Compound	Symmetry	Case	Method	Result	observed
Cd1 Cu2 Ge1 S2 Se2	C2, no. 5	-	strained cells' stresses (r2SCAN)	longitudinal modulus, as AMSET was given it 107 GPa	-
Ag3 Ge3 P6 Si1 Sn1	Fmm2, no. 42	-	r2SCAN with the gap of HSE06, with independent particles	film's extinction coefficient k at 365 nm 2.47; film's refractive index n at 365 nm 4.06	-
Hf3VB8 (hafnium vanadium boride)	P6/mmm, no. 191	(0001) surface	r²SCAN	surface energy 3.7 J/m²	-
DyCu2Si2	I4/mmm	-	r²SCAN	logarithmic mean energy of the phonons that couple in r2SCAN 20.1 meV; product of λ and the phonons' mean square energy in r2SCAN 169 meV²	-
CsPdH3 (cesium palladium hydride)	Immm, no. 71	-	DD-r2SCANH with spin-orbit coupling	calculated band gap 4.3 eV	-
Hf2Ru4CdTe	I41/amd	-	PBEsol	bulk modulus 212 GPa	-
Hf2Au3	I4/mmm	-	r2SCAN+rVV10	shear modulus 41 GPa; Young's modulus 113 GPa	-
Li5Cu2Ge2 (lithium copper germanide)	P-3m1, no. 164	-	r²SCAN	density 4.11 g/cm³; energy above competing phases -5 meV/atom; cohesive energy 2.92 eV/atom; states at Fermi level 0.13 per eV per atom	-
B2 Hf1 O6 Sn1	P-1, no. 2	temperature: 300	r²SCAN	lattice thermal conductivity along c at 300 K by the Boltzmann equation in r2SCAN 1.43 W/(m K)	-
FeIn intermetallic	P4/mmm, no. 123	-	r²SCAN	formation energy 0.2 eV per atom	-
LiCoB4 (lithium cobalt boride)	Pbam, no. 55	-	r²SCAN	calculated band gap 0.0 eV	-
HfVP (hafnium vanadium phosphide)	Pnma, no. 62	-	r²SCAN	formation energy -1.2 eV per atom	-
LiAu2Sn2 intermetallic	Pmmn, no. 59	-	r²SCAN	volume 21 Å³ per atom	-
Th2VN3 (thorium vanadium nitride)	Immm, no. 71	-	r²SCAN	formation energy -1.7 eV per atom	-
AgScO2	R-3m	wavelength: 193	HSE06 with independent particles, at long wavelengths	long-wave refractive index by independent particles on HSE06's bands 2.10; long-wave birefringence by independent particles on HSE06's bands 0.004	-
As1 Br1 Hg1 Zn1	Pna2_1, no. 33	wavelength: 355, thickness: 2000, diameter: 80, bias: 5, gap: HSE06, bands: semilocal	AMSET (on r2SCAN's bands)	mobility of electrons in the photodiode 58.6 cm²/(V s); mobility of holes in the photodiode 2.4 cm²/(V s)	-
Rh6Sn5Bi intermetallic	P-6, no. 174	-	linear response in r2SCAN	electron-phonon coupling λ in r2SCAN 0.25	-
CdIr2Se4 (cadmium iridium selenide)	P-3m1, no. 164	-	r²SCAN	bulk modulus 63 GPa	-
Ho3Mn2Ni7 intermetallic	R-3m, no. 166	-	r²SCAN	volume 15 Å³ per atom	-
IrBe	P-6m2	(10-11) surface	r²SCAN	surface energy 2.8 J/m²	-
1T-RhTe2	P-3m1, no. 164	-	r²SCAN	net magnetic moment 0.0 μB per atom	-
ZnAl2S4	Fd-3m	-	HSE06	calculated least direct gap 3.50 eV; density 3.27 g/cm³; energy above competing phases -32 meV/atom	density = 3.306 g/cm³ (spinel, X-ray density)
Ge1 Te3 Y1	Cmc2_1, no. 36	temperature: 900, bands: hse06, carriers: holes, doping: 19	r2SCAN's bands fitted to HSE06's (with spin-orbit coupling)	band gap of the bands used, in HSE06 with spin-orbit coupling 1.00 eV	-
Cu1 Hf3 Sc1 Te2 Zr2	Amm2, no. 38	element: Te	r2SCAN+rVV10, harmonic	root-mean-square displacement of Te along one axis at 298 K by r2SCAN with dispersion forces 0.067 Å	-
RaCu2SnTe4	P3121	-	r2SCAN+rVV10	volume 33 Å³ per atom	-
LaCd2ZnP3	Cmcm	temperature: 300	HSE06	lattice thermal conductivity in its best direction at 300 K by the Boltzmann equation in HSE06 7.04 W/(m K); mean lattice thermal conductivity with one isotope of each element at 300 K by the Boltzmann equation in HSE06 5.37 W/(m K); share of the heat-carrying phonons' scattering that is by four-phonon collisions at 300 K by the Boltzmann equation in HSE06 7.7 %; free path beyond which half of the heat is carried at 300 K by the Boltzmann equation in HSE06 28.8 nm; lattice thermal conductivity along a at 300 K by the Boltzmann equation in HSE06 7.04 W/(m K); lattice thermal conductivity along b at 300 K by the Boltzmann equation in HSE06 7.04 W/(m K)	-
Ca3Al2Si3O12	Ia-3d	-	r2SCAN, averaged at 300 K, over all directions	mean hole mass 6.92 mₑ	-
Cs2SnCl4 (cesium tin chloride)	I4/mmm, no. 139	-	r2SCAN+rVV10	volume 37 Å³ per atom	-
Ge2SeS	P21/m	-	r2SCAN+rVV10	volume 25 Å³ per atom	-
PdCu4Cd4In intermetallic	R3m, no. 160	-	r²SCAN	net magnetic moment 0.0 μB per atom	-
Bi2 Ge2 O42 Pt2 Si1 Sm1 Sn7 Tm9	C2/m, no. 12	-	r2SCAN, Reuss's bound at 300 K	Reuss bulk modulus at 300 K by r2SCAN 190.7 GPa	-
2H-WTe2	P63/mmc	-	G0W0@r2SCAN, with spin-orbit coupling where it matters, at 300 K	density-of-states mass of the electrons by G0W0 1.72 mₑ	-